crystal & space group & case & theory & remark & result \\
\hline
Ag3AlGa2O6 & C2/m & +1% uniaxial strain along [001] & DFT-PBEsol & - & strain energy 0.645 meV per atom; uniaxial stress (tension positive) 1.806 GPa \\
rhombohedral Ca2CdO6W & R3, #146 & - & DFT-PBEsol & - & electron effective mass m* 1.13 m_0 \\
YSc$_{2}$InN$_{4}$ & I4/mmm, no. 139 & - & evGW@r2SCAN & - & theoretical E$_{g}$ 2.1 eV \\
Na$_{2}$CaCl$_{4}$ & C2/m, no. 12 & - & DD-RSH-CAM & - & theoretical E$_{g}$ 8.8 eV \\
ordered Mg$_{0.75}$Zn$_{0.25}$O & C2/m, no. 12 & (100) biaxial strain, ε = +0.75% & DFT (r2SCAN) & - & theoretical E$_{g}$ 4.0 eV \\
MnCoB & Ima2, no. 46 & - & PBEsol+DMFT & - & theoretical E$_{g}$ 0.0 eV \\
AgAuZnGeTe$_{4}$ & I$\bar{4}$, no. 82 & - & GAM & - & formation energy from the elements -0.1 eV atom⁻¹ \\
Li$_{5}$Ag & P$\bar{6}$2m, no. 189 & - & DFT (LDA) & - & average DOS within approximately ±0.2 eV of the Fermi level 0.405 states/eV per atom \\
BaCdOS & P6$_{3}$mc, no. 186 & - & mTASK & - & electron effective mass m* 0.34 m_0 \\
rutile WO2 & P42/mnm & - & DFT-PBEsol & doubtful: the cells may differ in a second way, such as a distortion that only some of them made, so their differences needn't come from the stated change & maximum zone-centre vibrational frequency of the computational cell 742.3 1/cm \\
ordered In$_{0.25}$Ga$_{0.75}$P$_{0.5}$Sb$_{0.5}$ & Pm, no. 6 & -3% [100] uniaxial strain & r2SCAN-L & - & average DOS within approximately ±0.2 eV of the Fermi level 0.035 states/eV per atom \\
Ba2LiO2Br & R-3m & on the lattice of Sr2LiO2Br & DFT (r2SCAN) & without LO-TO splitting & highest phonon wavenumber at q = 0 (without LO–TO splitting) 993 1/cm \\
CdTl$_{4}$P$_{4}$S & R3m, no. 160 & - & PET-OMAD-S (machine-learned potential) & - & bulk modulus B$_{0}$ 52 GPa \\
ordered Ba$_{0.75}$Ca$_{0.25}$S & P4/mmm, no. 123 & at the lattice parameters of Ba$_{3}$CaSe$_{4}$ & LDA (VWN) & - & theoretical E$_{g}$ 2.1 eV \\
Rb$_{3}$K$_{3}$OTe$_{2}$ & Fmm2, no. 42 & - & MACE-MPA-0 (machine-learned potential) & - & average volume per atom 38 Å3/atom \\
HfCuNi$_{3}$Zn & R3m, no. 160 & - & DFT (LDA) & doubtful: it includes the strain energy of another functional's geometry & formation energy from the elements -0.4 eV atom⁻¹ \\